First-principles data

Crystal	Space group	Theory	Result	experiment
monoclinic CuGa2Si2N5	#9	DFT-r2SCAN	D_calc 5.26 g/cm³; energy above the convex hull of competing phases 105 meV atom⁻¹; cohesive energy Ec 5.04 eV/atom	-
Ti10NbW2MoN14	P1	DFT-r2SCAN	D_calc 7.50 g/cm³; energy above the convex hull of competing phases 94 meV atom⁻¹; cohesive energy Ec 6.56 eV/atom; density of states at the Fermi energy 0.37 per eV per atom	-
Fe2PdSb6	P21	r2SCAN+rVV10	D_calc 8.25 g/cm³; energy above the convex hull of competing phases 34 meV atom⁻¹; cohesive energy Ec 3.54 eV/atom; density of states at the Fermi energy 0.12 per eV per atom	-
hexagonal calcium fluoride	#191	DFT-r2SCAN	D_calc 2.90 g/cm³; energy above the convex hull of competing phases 286 meV atom⁻¹; cohesive energy Ec 5.24 eV/atom	CaF2 (Fm-3m): density = 3.18 g/cm³ (natural), cohesive energy = 5.35 eV per atom
Co2Hf2NbN5	P2/m	DFT-r2SCAN	D_calc 9.80 g/cm³; energy above the convex hull of competing phases 85 meV atom⁻¹; cohesive energy Ec 6.33 eV/atom; density of states at the Fermi energy 0.21 per eV per atom	-
orthorhombic Sr3Co2O6	#64	r2SCAN+U	D_calc 5.25 g/cm³; energy above the convex hull of competing phases -5 meV atom⁻¹	-
V2Ni	P4/nmm	DFT-r2SCAN	D_calc 7.26 g/cm³; cohesive energy Ec 4.79 eV/atom; density of states at the Fermi energy 1.015 per eV per atom	-
monoclinic Co2Zn3Sb4	#12	r2SCAN+rVV10	D_calc 7.31 g/cm³; energy above the convex hull of competing phases 204 meV atom⁻¹; cohesive energy Ec 2.83 eV/atom; density of states at the Fermi energy 0.24 per eV per atom	-
VRu2B	I-4	DFT-r2SCAN	D_calc 9.53 g/cm³; energy above the convex hull of competing phases 135 meV atom⁻¹; cohesive energy Ec 6.19 eV/atom; density of states at the Fermi energy 0.71 per eV per atom	-
Ba8Nb7O24	P3m1	DFT-r2SCAN	D_calc 6.27 g/cm³; energy above the convex hull of competing phases 32 meV atom⁻¹; cohesive energy Ec 6.46 eV/atom; density of states at the Fermi energy 0.13 per eV per atom	-
monoclinic Mg2ZrO3	#11	DFT-r2SCAN	D_calc 4.88 g/cm³; energy above the convex hull of competing phases 47 meV atom⁻¹; cohesive energy Ec 5.84 eV/atom; density of states at the Fermi energy 0.07 per eV per atom	-
triclinic BiFeInTe4	#2	r2SCAN+rVV10	D_calc 6.43 g/cm³; energy above the convex hull of competing phases 35 meV atom⁻¹; cohesive energy Ec 3.12 eV/atom; density of states at the Fermi energy 0.12 per eV per atom	-
orthorhombic cobalt trifluoride	#62	r2SCAN+U	D_calc 3.91 g/cm³; energy above the convex hull of competing phases -106 meV atom⁻¹	CoF3 (hexagonal, R-3c): density = 3.88 g/cm³
tetragonal Nb2Cr4C3	#123	DFT-r2SCAN	D_calc 6.61 g/cm³; energy above the convex hull of competing phases 75 meV atom⁻¹; cohesive energy Ec 5.73 eV/atom; density of states at the Fermi energy 0.31 per eV per atom	-
orthorhombic Mn3RuSi	#19	DFT-r2SCAN	D_calc 7.10 g/cm³; energy above the convex hull of competing phases -22 meV atom⁻¹; cohesive energy Ec 4.50 eV/atom; density of states at the Fermi energy 0.23 per eV per atom	-
tetragonal Ta2Ir5Si	#139	DFT-r2SCAN	D_calc 18.78 g/cm³; energy above the convex hull of competing phases 136 meV atom⁻¹; cohesive energy Ec 7.67 eV/atom; density of states at the Fermi energy 0.40 per eV per atom	-
tetragonal NaAu3Al4	#123	DFT-r2SCAN	D_calc 7.74 g/cm³; energy above the convex hull of competing phases 51 meV atom⁻¹; cohesive energy Ec 3.61 eV/atom; density of states at the Fermi energy 0.38 per eV per atom	-
HgCdO2	R-3m	r2SCAN+rVV10	D_calc 8.88 g/cm³; energy above the convex hull of competing phases 9 meV atom⁻¹; cohesive energy Ec 2.83 eV/atom	-
NaMgScTe3	R3m	DFT-r2SCAN	D_calc 4.31 g/cm³; energy above the convex hull of competing phases 23 meV atom⁻¹; cohesive energy Ec 3.54 eV/atom	-
W2Tc2H3	Pbam	DFT-r2SCAN	D_calc 14.36 g/cm³; energy above the convex hull of competing phases 102 meV atom⁻¹; cohesive energy Ec 5.01 eV/atom; density of states at the Fermi energy 0.34 per eV per atom	-
orthorhombic Co4BeSi8	#65	DFT-r2SCAN	D_calc 5.09 g/cm³; cohesive energy Ec 4.91 eV/atom; density of states at the Fermi energy 0.179 per eV per atom	-
trigonal BiRu2O6	#162	DFT-r2SCAN	D_calc 7.31 g/cm³; energy above the convex hull of competing phases 28 meV atom⁻¹; cohesive energy Ec 4.71 eV/atom	-
rhombohedral Ba3Bi2	#167	r2SCAN+rVV10	D_calc 5.18 g/cm³; cohesive energy Ec 3.42 eV/atom	-
monoclinic Cu4Ti3S6	#11	DFT-r2SCAN	D_calc 4.67 g/cm³; energy above the convex hull of competing phases 197 meV atom⁻¹; cohesive energy Ec 4.54 eV/atom; density of states at the Fermi energy 0.21 per eV per atom	-